Compound; Space group; Case; Functional; Remark; Result
Ru(0001) (clean surface); -; "reaction HfCl4 → HfCl3* + Cl* at a full inhibitor layer of 1,3-dimethylimidazol-2-ylidene (bound by IMe → C5H7N2* + ½ H2; 3.8 per nm²), simulation cell cross-section 1.57 nm²"; r2SCAN+rVV10; "not checked against measurements; an unconfirmed saddle"; "apparent activation energy relative to the separated reactants 1.24 eV; energy barrier with respect to the adsorbed state 1.75 eV; shift of the transition-state energy by the inhibitor, inhibited less uninhibited surface, each at its best site 4.06 eV"
loss of Br⁻ from AsOBr2 on gas-phase electron attachment to leave neutral AsOBr; -; -; B2GP-PLYP-D3(BJ)//ωB97X-D3(BJ); not checked against measurements; 0 K thermochemical threshold energy -2.58 eV
AlH3(N(CH3)3) adsorbed on Al/Ni-terminated NiAl(110) precovered with 3.2 CH2CHCH2 per nm²; -; cell cross-section 0.94 nm^2; rev-vdW-DF2; -; max. Al-H bond length (adsorbate) 1.77 Å
clean (100)-oriented MgO surface; -; "surface Mg atom (bonded to 5 O, and to N of the adsorbate; 0.1 Å above the adsorbate-free surface's top heavy atom) beside intact adsorbed SiMe3(NMe2), at a coverage of 0.71/nm²"; HSE06 ΔSCF on r2SCAN+rVV10 geometries; "its lab check passed, but had no case like this; its calibration, in a metal, may not carry over"; binding energy E_b of the magnesium 2p3/2 level with respect to the vacuum level of the surface without adsorbates (calibrated to one measured line) 53.70 eV
the first transition state in the aqueous cleavage of the Si-C bond of Si(CH2SiH3)2(OH)-CH2SiH3 (a cluster model of SiC or SiCO) by HF2⁻; -; "3 further explicit waters, etchant at 1 mol/L, associative path; at this point: Si-F forms"; B3LYP-D4/C-PCM; -; "Si–C distance to the leaving group 1.871 Å; magnitude of the imaginary wavenumber 41 cm-1; Si···F distance for the bond being formed 2.493 Å; bond angle between the attacking and departing groups 82 degrees"
H2* on Si-terminated CoSi2(111); -; -; optB88-vdW//rev-vdW-DF2; the same calculation in rev-vdW-DF2 missed its lab check on binding energies; "adsorption Gibbs free energy ΔG_ads(T, p) at T = 200 °C and p = 10 Pa, harmonic approximation 0.60 eV; adsorption Gibbs free energy ΔG_ads(T, p) at T = 300 °C and p = 10 Pa, harmonic approximation 0.72 eV; adsorption Gibbs free energy ΔG_ads(T, p) at T = 400 °C and p = 10 Pa, harmonic approximation 0.85 eV"
reduced-density amorphous InGaZnO4 (ρ = 5.24 g cm⁻³); -; "Ga atom (bonded to 5 O; 3.90 Å from the defect) at an O vacancy (charge +2; the missing O was bonded to 2 In and 2 Zn; nearest metals In at 2.4 Å, Zn at 2.4 Å, Zn at 2.5 Å, In at 2.7 Å and Ga at 3.4 Å)"; r2SCAN; "not checked against measurements; a learned potential made the glass; without the cell's charged background, about 0.2 eV higher per unit of positive charge; with the core hole its sign may differ"; "initial-state Ga 1s binding energy relative to the average for gallium in the defect-free film -0.23 eV; initial-state Ga 1s core-level binding energy shift relative to the same atom in the defect-free structure 0.15 eV"
Zn and Sn co-doped wurtzite GaN (12.5% and 12.5% of cation sites, respectively); -; 0 GPa, Ga36Zn6Sn6N48 quasirandom supercell, single configuration; PBEsol; "the same calculation in r2SCAN+rVV10 missed its lab check; the gap is narrow, which makes responses unsure"; "ε_∞ perpendicular to c 6.88; optical dielectric constant along the c-axis 7.18"
Ba5Pb3; I4/mcm; r2SCAN structure; HSE06 + Boltzmann transport with a constant mean free path; "not checked against measurements; the structure isn't fully relaxed; its Fermi surface is small, so slight doping could change this greatly"; "three-axis average of the transverse orbital MR at a field-mean free path product of 100 T nm 2.1 %; three-axis average of the transverse orbital MR at a field-mean free path product of 1000 T nm 110 %; longitudinal Lorentz-force magnetoresistance Δρ/ρ_0 (three-axis mean, B × mean free path = 100 T nm) 0.14 %; longitudinal Lorentz-force magnetoresistance Δρ/ρ_0 (three-axis mean, B × mean free path = 1000 T nm) 1.9 %"
aqueous cleavage of the Si-O bond of SiF3-OSi(CH3)3 (a cluster model of a silylated oxide or low-k film) by H3PO4; -; 3 additional explicit water molecules, 1 M etchant, associative mechanism; LC-ωPBE-D3(BJ)/SMD//B3LYP-D4; "this method missed its lab check; in ωB97M-V/SMD it lies below a neighboring minimum, so is no barrier from that side"; G(TS3, H transfer) − G(isolated reactants) at 25 °C 21.0 kJ/mol
NH2⁺ + GeH(NH2) + 2e⁻ fragmentation channel of gas-phase GeH(NH2)2 under electron impact; -; -; CCSD(T)//ωB97X-D3(BJ); not checked against measurements; 0 K thermochemical threshold energy 12.95 eV
Cu(111) (clean surface); -; "reaction C4H9S* → C4H8 + SH* at a full inhibitor layer of butanethiol (bound by BuSH → C4H9S* + ½ H2; 6.1 per nm²), simulation cell cross-section 1.48 nm²"; r2SCAN+rVV10; its electronic state is in doubt; "transition-state Bader charge of the reacting S atom -0.69 e; transition-state Bader charge of the reacting H atom 0.16 e"
antipolar orthorhombic (Pbca) HfO2 doped with 6.25 cat.% Ce; -; in-plane lattice fixed to the polar phase's (111) plane at +2% biaxial strain, most stable orientation of this phase, one Hf30Ce2O64 special quasirandom structure; HSE06 on r2SCAN+rVV10 geometries; not checked against measurements; calculated band gap E_g (counting any defect levels) 3.92 eV
gaseous SiH2I2; -; name: diiodosilane; B2GP-PLYP-D3(BJ)//ωB97X-D3(BJ); not checked against measurements; "adiabatic ionisation potential (AIP) for forming the rearranged cation 9.22 eV; adiabatic EA 1.09 eV; E(neutral) − E(anion) at the anion's equilibrium geometry 2.46 eV"
β-silicon nitride; -; hydrogen in an interstitial position neighboring nitrogen-site carbon (H_{i}–C_{N}), charge -1, spin 1/2, on the N site with 3 Si at a mean 1.74 Å, about Cs symmetry, nucleus: Si with 4 N at 1.70 to 1.73 Å, 3.12 Å from the atom with the most spin; HSE06; "this charge is never the stable one; the isotropic part lacks core polarization"; "Fermi-contact hyperfine coupling a for silicon-29 -126 MHz; anisotropic HF interaction constant b for ²⁹Si (defined by A∥ = a + 2b) -6.06 MHz"
gallia; C2/m, No. 12; (001) cleavage, β-Ga2O3 structure, b < c < a, β = 104°, cleaved between atomic layers 0.71 Å apart, both surfaces O-terminated; r2SCAN; "not checked against measurements; may depend on the slab's thickness"; work of cleavage into two relaxed (1×1) surfaces 2.72 J/m2
aluminum-doped Hf0.5Zr0.5O2 in the polar Pca2_1 phase, Al on 12.5% of cation sites with compensating V_O on 3.12% of O sites; -; (111) film, equibiaxial strain 0%, one SQS realization, cell contents Hf14Zr14Al4O62; PBEsol; "not checked against measurements; a more distorted form of the stress-free polar phase is lower"; mean optical dielectric constant 5.09
baddeleyite-type hafnium dioxide; -; nitrogen in an interstitial position (N_{i}), total magnetic moment 0 μB for q = +1 and 1 μB for q = 0, metastable configuration at q = +1; HSE06; "a lower electronic state was found; one vibration describes it poorly; such values missed their lab check"; "S (q = +1, from the q = 0 geometry) 47; effective phonon energy at charge +1, +1/0 configuration coordinate 43 meV; effective phonon energy at charge 0, +1/0 configuration coordinate 32 meV"
Ta(C2H5)Br4 adsorbed on Al-terminated Al3Ta(110); -; -; optB88-vdW//rev-vdW-DF2; the same calculation in rev-vdW-DF2 missed its lab check; formation energy referenced to solid Ta and gas-phase HBr, CH4 and H2 -4.05 eV
Si-O bond scission in Si(OH)3-OHf(OH)3 (Hf silicate cluster model) by aqueous F⁻; -; 3 additional explicit water molecules, 1 M etchant, associative mechanism; PBE0-D3(BJ)/SMD//B3LYP-D4; "this method missed its lab check; the change with temperature is unreliable; the metal has fewer neighbors than in many solids, so may react far more easily than its film; the metal may hold too few waters; forms with a further bridge, which can be much lower, were left out"; log10 of the Eyring rate constant per bond (s⁻¹) at 80 °C and 1 M etchant 2.3
Gd on the Hf sublattice paired with a missing O atom at the 180° ferroelectric domain wall on (010) in polar orthorhombic (Pca2₁) HfO2; -; tetragonal distortion in antiphase across a Pbca-like boundary, polar layers not offset, net charge +1, pair at nonpolar parent coordinates (0, 0, 0) and (0.25, -0.25, 0.25), O site of coordination number 3, 53 Å² of boundary per pair, boundary motion with O traversing the cation plane; r2SCAN+rVV10; "not checked against measurements; uncorrected for its images' field, which can attract the wall"; "easier-direction activation barrier for a domain-wall step across the defect 0.886 eV; harder-direction activation barrier for a domain-wall step across the defect 1.019 eV; highest overall energy barrier for domain-wall motion past the defect in the easier direction 0.977 eV; overall activation energy for the domain wall to cross the defect, harder direction 1.019 eV"
gaseous Al(iPr)2; -; name: diisopropylaluminium; ωB97M-V//ωB97X-D3(BJ); -; "cation relaxation energy (E_relaxed − E_neutral geometry) -0.76 eV; energy change on structural relaxation of the anion after vertical electron attachment -0.27 eV"
gas-phase reaction e + ClO2 → ClO + O⁺ + 2e; -; -; ωB97M-V//ωB97X-D3(BJ); not checked against measurements; 0 K thermochemical threshold energy 16.21 eV
a-InGaZnO (In:Ga:Zn = 3:1:2); -; "O atom (bonded to 2 In and 1 Zn; 3.80 Å from the defect) at an O vacancy holding one H (charge +1; as H on metal; the missing O was bonded to 3 In and 1 Zn; nearest metals Zn at 1.7 Å, In at 2.2 Å, In at 2.5 Å, In at 2.6 Å and In at 3.4 Å)"; r2SCAN; "such values missed their lab check; a learned potential made the glass; includes a lasting rearrangement of the glass"; "oxygen-17 quadrupolar coupling C_Q 5.50 MHz; η (EFG) 0.85"